First-principles data

When D022 Al3Nb (I4/mmm) is calculated with WC, the volume is 15.7 Å³ per atom.
We ran MACE-MPA-0 (machine-learned potential) on In4BAs2PSb2 (Cm) (-1.6% biaxial strain in the (001) plane) and found that its volume is 27.3 Å³ per atom.
When PbSr2S3 (P-3m1) is calculated with SCAN+rVV10, the volume is 27.0 Å³ per atom.
When CuK2I (Cmcm) is calculated with HSE06 hybrid DFT, the volume is 41.7 Å³ per atom.